First-principles data

Task: estimate the HSE06 on r2SCAN geometries result for an H atom (neighbours Ga at 1.58 Å (which has 4 O), Zn at 2.01 Å (4 O); nearest O at 2.41 and 2.49 Å) at interstitial H (charge -1; as H on metal; nearest metals Ga at 1.6 Å, Zn at 2.0 Å, Zn at 2.4 Å, Ga at 3.1 Å and Zn at 3.1 Å) in amorphous InGaZnO4 quenched at 3 K/ps (remark: such values missed their lab check, which had only other elements; a learned potential made the glass; usually not the lowest form at this charge).
Answer: ²H NMR quadrupolar coupling parameter C_Q 0.079 MHz and quadrupolar asymmetry parameter ηQ 0.12